[LAK on r2SCAN geometries] amorphous Ga-Zn-O with Ga:Zn = 1:1, O atom (bonded to 2 Ga and 1 Zn at 1.82 to 2.03 Å), pristine structure from quench run 7 (remark: such values missed their lab check; a learned potential made the glass): NQCC C_Q for ¹⁷O = 5.38 MHz
[HSE06 on r2SCAN geometries] amorphous In-Zn oxide (In:Zn = 2:1), O atom (bonded to 3 In; 3.38 Å from the defect) at an O vacancy (charge 0; the missing O was bonded to 4 In; nearest metals In at 1.4 Å, In at 2.0 Å, In at 2.4 Å, In at 2.8 Å and Zn at 3.7 Å) (remark: such values missed their lab check; a learned potential made the glass): NQCC C_Q for ¹⁷O = 5.16 MHz
[LAK on r2SCAN geometries] amorphous In-Ga-Zn oxide (In:Ga:Zn = 2:3:1), O atom (bonded to 2 In, 1 Ga and 1 Zn; 3.51 Å from the defect) at interstitial H (charge +1; as a hydroxyl; nearest metals Ga at 2.4 Å, Ga at 2.5 Å, Ga at 2.6 Å, In at 2.8 Å and Zn at 2.8 Å) (remark: such values missed their lab check; a learned potential made the glass): NQCC C_Q for ¹⁷O = 5.32 MHz
[HSE06 on r2SCAN geometries] amorphous Ga2O3, O atom (bonded to 3 Ga; 2.44 Å from the defect) at an O vacancy (charge +2; the missing O was bonded to 3 Ga; nearest metals Ga at 1.4 Å, Ga at 2.0 Å, Ga at 2.3 Å, Ga at 2.7 Å and Ga at 3.3 Å) (remark: such values missed their lab check; a learned potential made the glass): NQCC C_Q for ¹⁷O = 6.43 MHz
[HSE06 on r2SCAN geometries] non-crystalline In–Ga–Zn oxide with [In]:[Ga]:[Zn] = 1:4:1, O atom (bonded to 1 In, 2 Ga and 1 Zn; 2.96 Å from the defect) at an O vacancy holding one H (charge -1; as H on metal; the missing O was bonded to 3 Ga; nearest metals Ga at 1.7 Å, Ga at 1.7 Å, Ga at 1.7 Å, Ga at 3.5 Å and Ga at 3.7 Å) (remark: such values missed their lab check; a learned potential made the glass; metals trap two of the electrons, and in HSE06 such forms are almost never as stable as charge +1): NQCC C_Q for ¹⁷O = 2.35 MHz
[HSE06 on r2SCAN geometries] amorphous In-Ga oxide (In:Ga = 1:1), O atom (bonded to 2 In and 1 Ga; 3.82 Å from the defect) at interstitial H (charge -1; as a hydroxyl; nearest metals Ga at 2.4 Å, In at 2.7 Å, In at 2.8 Å, Ga at 3.0 Å and Ga at 3.1 Å) (remark: such values missed their lab check; a learned potential made the glass; it may ionize in a larger cell; metals trap two of the electrons, and in HSE06 such forms are almost never as stable as charge +1): NQCC C_Q for ¹⁷O = 5.05 MHz
[DFT-r2SCAN] amorphous In2O3, O atom (neighbours In at 2.11 Å (which has 5 O), In at 2.19 Å (6 O), In at 2.31 Å (6 O), In at 2.34 Å (6 O), In at 2.62 Å (6 O); 2.44 Å from the defect) at an O vacancy (charge +2; the missing O was bonded to 3 In; nearest metals In at 2.2 Å, In at 2.3 Å, In at 2.4 Å, In at 3.1 Å and In at 3.2 Å) (remark: such values missed their lab check; a learned potential made the glass; the sign means little, as η is near 1): NQCC C_Q for ¹⁷O = 2.15 MHz, asymmetry parameter η of the electric field gradient tensor = 0.88
[HSE06 on r2SCAN geometries] non-crystalline In–Ga–Zn oxide with [In]:[Ga]:[Zn] = 5:1:6, O atom (bonded to 1 In, 1 Ga and 2 Zn; 3.65 Å from the defect) at interstitial H (charge +1; as a hydroxyl; nearest metals Zn at 2.4 Å, In at 2.5 Å, In at 2.6 Å, In at 2.7 Å and In at 3.0 Å) (remark: such values missed their lab check; a learned potential made the glass; the structure isn't a minimum in HSE06): NQCC C_Q for ¹⁷O = -1.83 MHz
[HSE06 on r2SCAN geometries] amorphous In-Ga-O with In:Ga = 1:2, O atom (bonded to 1 In and 2 Ga; 2.50 Å from the defect) at an O vacancy (charge +2; the missing O was bonded to 1 In and 3 Ga; nearest metals Ga at 1.8 Å, Ga at 2.3 Å, In at 2.8 Å, Ga at 3.2 Å and Ga at 3.5 Å) (remark: such values missed their lab check; a learned potential made the glass): NQCC C_Q for ¹⁷O = 4.39 MHz
[LAK on r2SCAN geometries] amorphous In-Zn-O with In:Zn = 5:1, O atom (bonded to 2 In and 1 Zn; 2.68 Å from the defect) at interstitial H (charge -1; as H on metal; nearest metals Zn at 1.7 Å, In at 2.0 Å, Zn at 2.5 Å, Zn at 3.2 Å and In at 3.3 Å) (remark: such values missed their lab check; a learned potential made the glass; usually not the lowest form at this charge): NQCC C_Q for ¹⁷O = 5.46 MHz
[HSE06 on r2SCAN geometries] amorphous In-Zn-O with In:Zn = 1:2, O atom (bonded to 1 In and 3 Zn; 3.28 Å from the defect) at an O vacancy (charge +2; the missing O was bonded to 3 Zn; nearest metals Zn at 2.1 Å, Zn at 2.2 Å, Zn at 2.8 Å, Zn at 2.8 Å and Zn at 3.2 Å) (remark: such values missed their lab check; a learned potential made the glass): NQCC C_Q for ¹⁷O = 1.62 MHz
[LAK on r2SCAN geometries] amorphous Ga-Zn-O with Ga:Zn = 1:5, O atom (of a hydroxyl; neighbours Ga at 1.90 Å (which has 4 O), Zn at 2.19 Å (4 O), Zn at 2.41 Å (4 O); H at 0.991 Å; 0.99 Å from the defect) at interstitial H (charge +1; as a hydroxyl; nearest metals Zn at 2.4 Å, Ga at 2.5 Å, Zn at 2.6 Å, Zn at 2.6 Å and Zn at 2.8 Å) (remark: such values missed their lab check; a learned potential made the glass; includes a lasting rearrangement of the glass): NQCC C_Q for ¹⁷O = -4.87 MHz, asymmetry parameter η of the electric field gradient tensor = 0.48